{"formula": "InGaZnO4", "sg": "P2/m", "case": "interstitial N, with its cations ordered, net spin 1 μB at charge +2 and 2 μB at charge +1, in a metastable form at charge +2", "xc": "DD-r²SCAN", "remark": "one charge is never the lowest (negative U); such values missed their lab check", "effective harmonic phonon energy of the q = +2 potential energy curve in the +2/+1 configuration coordinate diagram [meV]": 28, "Franck–Condon shift dFC in charge state +1, from the geometry of charge state +2 [eV]": 2.00, "Huang–Rhys factor in charge state +1, starting from the geometry of charge state +2": 53, "effective harmonic phonon energy of the q = +1 potential energy curve in the +2/+1 configuration coordinate diagram [meV]": 35, "0 K emission peak width (FWHM) for capture of a CBM electron by the +2 charge state [eV]": 0.39}
{"formula": "monoclinic HfO2", "sg": "P21/c, no. 14", "case": "Ca_Hf, spin magnetic moments of 1 and 0 μB in charge states -1 and -2, respectively", "xc": "HSE06", "remark": "one charge is never the lowest (negative U); such values missed their lab check", "effective harmonic phonon energy of the q = -1 potential energy curve in the -1/-2 configuration coordinate diagram [meV]": 28, "Franck–Condon shift dFC in charge state -2, from the geometry of charge state -1 [eV]": 1.32, "Huang–Rhys factor in charge state -2, starting from the geometry of charge state -1": 36, "effective harmonic phonon energy of the q = -2 potential energy curve in the -1/-2 configuration coordinate diagram [meV]": 32, "0 K emission peak width (FWHM) for capture of a CBM electron by the -1 charge state [eV]": 0.55}
{"formula": "bixbyite In2O3", "case": "Be_In, In site surrounded by 6 O atoms averaging 2.19 Å away, m_tot(q = 0) = 1 μB, m_tot(q = -1) = 0 μB", "xc": "r²SCAN", "remark": "the same atoms are lower as another defect; such values missed their lab check", "effective harmonic phonon energy of the q = 0 potential energy curve in the 0/-1 configuration coordinate diagram [meV]": 25, "Franck–Condon shift dFC in charge state -1, from the geometry of charge state 0 [eV]": 0.91, "Huang–Rhys factor in charge state -1, starting from the geometry of charge state 0": 24, "effective harmonic phonon energy of the q = -1 potential energy curve in the 0/-1 configuration coordinate diagram [meV]": 33}
{"formula": "β-Si3N4", "sg": "P63/m, no. 176", "case": "Ga_Si, spin magnetic moments of 1 and 0 μB in charge states 0 and -1, respectively", "xc": "r²SCAN", "remark": "such values missed their lab check", "effective harmonic phonon energy of the q = 0 potential energy curve in the 0/-1 configuration coordinate diagram [meV]": 39, "Franck–Condon shift dFC in charge state -1, from the geometry of charge state 0 [eV]": 0.56, "Huang–Rhys factor in charge state -1, starting from the geometry of charge state 0": 7.1, "effective harmonic phonon energy of the q = -1 potential energy curve in the 0/-1 configuration coordinate diagram [meV]": 63, "0 K emission peak width (FWHM) for capture of a CBM electron by the 0 charge state [eV]": 0.58}
{"formula": "α-quartz SiO2", "case": "F_i-H_i, μ_tot(q = +1) = 1 μB, μ_tot(q = 0) = 0 μB, q = +1 in a metastable atomic configuration", "xc": "HSE06", "remark": "one charge would lose its carrier to a band; such values missed their lab check", "effective harmonic phonon energy of the q = +1 potential energy curve in the +1/0 configuration coordinate diagram [meV]": 23, "Franck–Condon shift dFC in charge state 0, from the geometry of charge state +1 [eV]": 1.24, "Huang–Rhys factor in charge state 0, starting from the geometry of charge state +1": 30, "effective harmonic phonon energy of the q = 0 potential energy curve in the +1/0 configuration coordinate diagram [meV]": 33, "0 K emission peak width (FWHM) for capture of a CBM electron by the +1 charge state [eV]": 0.68}
{"formula": "monoclinic ZrO2", "sg": "P21/c, no. 14", "case": "Vac_Zr, μ_tot(q = -2) = 0 μB, μ_tot(q = -3) = 1 μB, q = -3 in a metastable atomic configuration", "xc": "HSE06", "remark": "one charge is never the lowest (negative U); one vibration describes it poorly; such values missed their lab check", "effective harmonic phonon energy of the q = -2 potential energy curve in the -2/-3 configuration coordinate diagram [meV]": 75, "effective harmonic phonon energy of the q = -3 potential energy curve in the -2/-3 configuration coordinate diagram [meV]": 36}
{"formula": "beta-Ga2O3", "sg": "C2/m", "case": "C on O's site, on the O site with 3 Ga neighbours at a mean 1.87 Å, net spin 1 μB at charge +5 and 0 μB at charge +4", "xc": "r²SCAN", "remark": "it has rearranged away from the named sites; the same atoms are lower as another defect; an unsure charge correction; one vibration describes it poorly; one charge would lose its carrier to a band; such values missed their lab check", "effective harmonic phonon energy of the q = +5 potential energy curve in the +5/+4 configuration coordinate diagram [meV]": 19, "Huang–Rhys factor in charge state +4, starting from the geometry of charge state +5": 80, "effective harmonic phonon energy of the q = +4 potential energy curve in the +5/+4 configuration coordinate diagram [meV]": 24, "0 K emission peak width (FWHM) for capture of a CBM electron by the +5 charge state [eV]": 0.38}
{"formula": "ordered Hf0.5Zr0.5O2", "sg": "Pc, no. 7", "case": "Mg_Hf, spin magnetic moments of 0 and 1 μB in charge states 0 and -1, respectively", "xc": "r²SCAN", "remark": "the same atoms are lower as another defect; one charge is never the lowest (negative U); one vibration describes it poorly; such values missed their lab check", "effective harmonic phonon energy of the q = 0 potential energy curve in the 0/-1 configuration coordinate diagram [meV]": 69, "effective harmonic phonon energy of the q = -1 potential energy curve in the 0/-1 configuration coordinate diagram [meV]": 32}
{"formula": "Si", "case": "Zn_Si, spin magnetic moments of 2 and 1 μB in charge states 0 and -1, respectively", "xc": "DD-r²SCAN", "remark": "the spin is unsure; such values missed their lab check", "effective harmonic phonon energy of the q = 0 potential energy curve in the 0/-1 configuration coordinate diagram [meV]": 18, "Franck–Condon shift dFC in charge state -1, from the geometry of charge state 0 [eV]": 0.12, "Huang–Rhys factor in charge state -1, starting from the geometry of charge state 0": 5.0, "effective harmonic phonon energy of the q = -1 potential energy curve in the 0/-1 configuration coordinate diagram [meV]": 24}
{"formula": "diamond-cubic Ge", "sg": "Fd-3m", "case": "N on Ge's site, net spin 1 μB at charge 0 and 0 μB at charge -1, in a metastable form at charge 0", "xc": "DD-r²SCAN", "remark": "such values missed their lab check", "effective harmonic phonon energy of the q = 0 potential energy curve in the 0/-1 configuration coordinate diagram [meV]": 16, "Franck–Condon shift dFC in charge state -1, from the geometry of charge state 0 [eV]": 0.24, "Huang–Rhys factor in charge state -1, starting from the geometry of charge state 0": 15, "effective harmonic phonon energy of the q = -1 potential energy curve in the 0/-1 configuration coordinate diagram [meV]": 16, "0 K emission peak width (FWHM) for capture of a CBM electron by the 0 charge state [eV]": 0.08}
{"formula": "α-Al2O3", "case": "Y_Al, spin magnetic moments of 1 and 0 μB in charge states +1 and 0, respectively", "xc": "r²SCAN", "remark": "one charge would lose its carrier to a band; depends on the cell's size; such values missed their lab check", "effective harmonic phonon energy of the q = +1 potential energy curve in the +1/0 configuration coordinate diagram [meV]": 37, "Franck–Condon shift dFC in charge state 0, from the geometry of charge state +1 [eV]": 0.51, "Huang–Rhys factor in charge state 0, starting from the geometry of charge state +1": 5.6, "effective harmonic phonon energy of the q = 0 potential energy curve in the +1/0 configuration coordinate diagram [meV]": 59, "0 K emission peak width (FWHM) for capture of a CBM electron by the +1 charge state [eV]": 0.54}
{"formula": "zinc-blende SiGe", "sg": "F-43m", "case": "B on Si's site next to a vacancy of Ge, an ordered alloy, net spin 1 μB at charge 0 and 0 μB at charge -1", "xc": "r²SCAN", "remark": "the same atoms are lower as another defect; the spin is unsure; such values missed their lab check", "effective harmonic phonon energy of the q = 0 potential energy curve in the 0/-1 configuration coordinate diagram [meV]": 12, "Franck–Condon shift dFC in charge state -1, from the geometry of charge state 0 [eV]": 0.26, "Huang–Rhys factor in charge state -1, starting from the geometry of charge state 0": 18, "effective harmonic phonon energy of the q = -1 potential energy curve in the 0/-1 configuration coordinate diagram [meV]": 14, "0 K emission peak width (FWHM) for capture of a CBM electron by the 0 charge state [eV]": 0.05}
{"formula": "wurtzite AlN", "sg": "P63mc", "case": "B on Al's site, net spin 1 μB at charge +1 and 0 μB at charge 0", "xc": "r²SCAN", "remark": "such values missed their lab check", "effective harmonic phonon energy of the q = +1 potential energy curve in the +1/0 configuration coordinate diagram [meV]": 48, "Franck–Condon shift dFC in charge state 0, from the geometry of charge state +1 [eV]": 1.37, "Huang–Rhys factor in charge state 0, starting from the geometry of charge state +1": 19, "effective harmonic phonon energy of the q = 0 potential energy curve in the +1/0 configuration coordinate diagram [meV]": 66, "0 K emission peak width (FWHM) for capture of a CBM electron by the +1 charge state [eV]": 0.47}
{"formula": "hexagonal La2O3", "sg": "P-3m1, no. 164", "case": "Vac_La, μ_tot(q = 0) = 1 μB, μ_tot(q = -1) = 0 μB, q = -1 in a metastable atomic configuration", "xc": "DD-r²SCAN", "remark": "the same atoms are lower as another defect; such values missed their lab check", "effective harmonic phonon energy of the q = 0 potential energy curve in the 0/-1 configuration coordinate diagram [meV]": 27, "Franck–Condon shift dFC in charge state -1, from the geometry of charge state 0 [eV]": 1.58, "Huang–Rhys factor in charge state -1, starting from the geometry of charge state 0": 48, "effective harmonic phonon energy of the q = -1 potential energy curve in the 0/-1 configuration coordinate diagram [meV]": 30, "0 K emission peak width (FWHM) for capture of a CBM electron by the 0 charge state [eV]": 0.55}